First-principles data

| compound | case | method | remark | orders of magnitude by which uptake on Ru(0001) is faster than on Al₂O₃ at 150 °C | orders of magnitude by which uptake on Ru(0001) is faster than on Al₂O₃ at 250 °C | orders of magnitude by which uptake on Ru(0001) is faster than on Al₂O₃ at 350 °C |
|---|---|---|---|---|---|---|
| clean Ru(0001) surface versus an a-Al₂O₃ surface with 7.2 OH groups per nm² | initial uptake of bis(ethylcyclopentadienyl)ruthenium after the inhibitor aniline (100 Pa; a full layer wherever it stays), at 10 Pa precursor | transition-state theory on rev-vdW-DF2//r²SCAN+rVV10 (no better than guessing on published processes) | this method missed its lab check on sticking probabilities; first steps on ideal surfaces, not a film's selectivity; one patch of a glass that a learned potential made; the slab has a lower form; this approach missed its lab check on selectivity; uptake on Ru(0001) may be too high | 18.5 | 16.1 | 14.3 |